Compound; Theory; Density of states N(E) averaged over approximately EF ± 0.4 eV [states/eV per atom]
trigonal barium disilicide; DFT-LDA; 0.331